{"formula": "N2 Ti1 Zn1", "sg": "P3m1", "case": "on the lattice of ZnHfN2", "xc": "HSE06 hybrid DFT", "computed E_gap [eV]": 2.15}
{"formula": "Ag1 Pt1", "sg": "P4/nmm", "xc": "vdW-DF-cx", "computed E_gap [eV]": 0.00}